{"compound": "MnZn6", "space_group": "R-3m", "method": "r²SCAN + SOC", "MCA constant [MJ/m³]": -0.043, "MAE [meV per magnetic atom]": -0.028}